Calculations on Au interstitial in a-Ru$_{50}$Ta$_{50}$ (relaxed from the largest voids, mean over sites) with r2SCAN (remark: a learned potential made the glass) yield a Bader charge of Au (at rest) of -1.09 e, a Bader volume of Au (at rest) of 19.7 Å³, a magnetic moment of Au (at rest) of 0.0 μB and a distance from Au to its nearest atom (at rest) of 2.62 Å. Calculations on one gold atom on free-standing monolayer 1H-MoS$_{2}$ with a vacancy of one molybdenum and all its six sulfur neighbours (where it lands) with r²SCAN+rVV10 yield a Bader charge of Au of -0.79 e, a Hirshfeld moment of Au of 0.06 μB, a net spin moment of 1 μB and a shortest Au-Mo distance of 2.94 Å.